Calculated properties

formula  space group  system  method  remark  result
trigonal Ti5Ni7  P-3m1  -  HISS  -  calculated band gap E_g 0.00 eV
rhombohedral ordered Hf0.125Zr0.25Ti0.625N  R3m  -  SCAN+rVV10  -  average DOS within approximately ±0.4 eV of the Fermi level 0.388 states/eV per atom
Na3HClF  C2/m  -  SevenNet-l3i5 (machine-learned potential)  -  B_0 24 GPa
monoclinic ordered YSc4Al0.5Ga0.5N6  Cm  -  r²SCAN  -  enthalpy of formation -1.86 eV per atom
monoclinic Cd2HgSe2Te  Cm  substitutional As on the Se site (AsSe) (site 3 of 4), substitution level 1/12  HSE  doubtful: it includes the strain energy of another functional's geometry  substitution energy 2.15 eV
rhombohedral NiCu3Al3(11-20)  R3m  5.4 Å thick film  EAM (force field)  -  E_surf 1.48 J m-2
rhombohedral MnNiSTe  R3m  neutral Te vacancy (VTe), 28-atom cell, chemical potentials of the pure elements  r2SCAN+rVV10  doubtful: the cells may be in different spin or electronic states, so their differences needn't come from the stated change  formation enthalpy 2.93 eV
tetragonal Sr3PbTe4  P4/mmm  -  GGA-PBEsol  -  lowest zone-centre optic mode frequency (negative when imaginary) 22.82 1/cm; one-third of the trace of the high-frequency dielectric tensor 9.716; long-wavelength index of refraction (isotropic average) 3.117
monoclinic Ba3Ag4Sn2(001)  C2/m  9.3 Å thick film  GGA-PBEsol  -  average DOS within approximately ±0.2 eV of the Fermi level 0.713 states/eV per atom
tetragonal MnFe3(100)  I4/mmm  6.9 Å thick film  GGA-PBEsol  doubtful  average nearest-neighbour interatomic distance 2.393 Å; slab thickness d between the centres of the outermost atoms 5.342 Å; shortest nearest-neighbor distance 2.346 Å
tetragonal ordered ZnGe0.5Si0.5N2  I-42m  neutral Si vacancy (VSi), 40-atom cell, chemical potentials of the pure elements  PBEsol+D3(BJ)  doubtful: it includes the strain energy of another functional's geometry  formation enthalpy 11.60 eV
rhombohedral Ru2CoNi2Al3(11-20)  R3m  8.2 Å thick film  GGA-PBEsol  -  average DOS within approximately ±0.2 eV of the Fermi level 0.875 states/eV per atom; spin polarization near the Fermi level -32.55 %; largest on-site spin moment 1.796 μB
tetragonal CoPt2Cu(110)  P4/mmm  5.7 Å thick film  DFT-LDA  -  average DOS within approximately ±0.2 eV of the Fermi level 1.298 states/eV per atom; spin polarization near the Fermi level -54.74 %; largest on-site spin moment 2.020 μB
orthorhombic VNi3  Pmmn  -  r²SCAN  -  lattice constant a 4.066 Å; b-axis length 4.924 Å; unit cell dimension c 4.339 Å; mass density 8.679 g/cm^3; average nearest-neighbour interatomic distance 2.459 Å; shortest nearest-neighbor distance 2.456 Å
tetragonal LaMn2Al2C  P4/mmm  neutral La vacancy (VLa), 24-atom supercell  HSE  doubtful  cell spin magnetic moment 21.34 μB
orthorhombic La2SnSe5(100)  Pbam  12.1 Å thick film  r2SCAN+SOC  -  work function φ 5.48 eV
Sr2Pd4GeBi3  P-4m2  neutral Pd-on-Bi antisite (4-fold site), 30-atom cell  SCAN  -  average DOS within approximately ±0.4 eV of the Fermi level 0.501 states/eV per atom
triclinic LaAu10Ag2  P-1  substitutional Pb on the Ag site (PbAg), substitution level 1/4  HSE  -  average DOS within approximately ±0.4 eV of the Fermi level 0.287 states/eV per atom
trigonal Mg3PdGa2Al3  P31m  -  GGA-PBEsol  -  average DOS within approximately ±0.4 eV of the Fermi level 0.348 states/eV per atom
triclinic MnHgC4N4S4  P1  neutral N vacancy (VN), 28-atom supercell  r²SCAN  -  average outward movement of the atoms coordinating the defect site -1.064 Å; largest displacement of a host atom 1.108 Å
monoclinic ordered InP0.75As0.25  Pm  neutral In vacancy (VIn) (site 8 of 8), 32-atom supercell  r²SCAN  -  average outward movement of the atoms coordinating the defect site -0.188 Å; largest displacement of a host atom 0.273 Å
V3W3Cr2  -  slab model of the (010) surface, approximately 8 Å in thickness, {110}-oriented in the parent tetragonal frame, niobium in place of the outermost vanadium  GGA-PBEsol  -  work function φ 4.77 eV
tetragonal IrCo(001)  I41/amd  5.6 Å thick film  r²SCAN  -  average DOS within approximately ±0.2 eV of the Fermi level 0.913 states/eV per atom; spin polarization near the Fermi level -26.17 %; largest on-site spin moment 2.021 μB
tetragonal ZrW4Mo5  P4/mmm  -  MACE-MPA-0 (machine-learned potential)  -  average volume per atom 16.4 Å³/atom
rhombohedral Sr5InAl8  R-3m  substitutional Ba on the Sr site (BaSr) (18-fold site), substitution level 1/20  r²SCAN  -  lattice constant a 5.896 Å; unit cell dimension c 36.06 Å; average distance from the impurity site to the 18 nearest atoms 3.848 Å; change in average atomic volume 0.471 %
rhombohedral Ag3CuF8  R-3m  neutral interstitial Ag (Ag_i), 24-atom supercell  HSE  doubtful: a hybrid seldom loses a moment, so this one has probably kept a false state from its start  calculated largest energy gap near the Fermi level 1.985 eV; calculated energy of the lowest unoccupied state relative to the highest occupied state 0.000 eV; cell spin magnetic moment 0.000 μB; largest on-site spin moment 1.138 μB
orthorhombic CaSn2Bi2(001)  Cmcm  9.2 Å thick film  DFT-LDA  -  average DOS within approximately ±0.2 eV of the Fermi level 0.473 states/eV per atom
rhombohedral BaMgPdAl  R3m  -  r2SCAN+SOC  -  average DOS within approximately ±0.2 eV of the Fermi level 0.708 states/eV per atom; average band velocity magnitude at E_F 4.627 10⁵ m/s
tetragonal Cs2NiBr5(100)  I4mm  15.0 Å thick film  r²SCAN  -  average nearest-neighbour interatomic distance 2.717 Å; slab thickness d between the centres of the outermost atoms 14.68 Å; shortest nearest-neighbor distance 2.362 Å
TaNi7  Fm-3m  neutral Ni-on-Ta antisite, 32-atom cell  PBEsol+DMFT  -  largest long-lived d-shell local moment in the paramagnetic state 0.412 μB; largest equal-time local magnetic moment of any d shell 1.055 μB
Sc2CS  P63/mmc  Sb substituting for S, 1 in 8  r²SCAN  -  substitution energy 4.51 eV
tetragonal Mn4Ni5PdCu2  I4mm  -  r²SCAN  -  mass density 8.395 g/cm^3; average nearest-neighbour interatomic distance 2.499 Å; lattice constant a 4.156 Å; unit cell dimension c 17.11 Å; avg. distance from Pd to its 14 NNs 2.705 Å; avg. distance from Ni to its 14 NNs 2.684 Å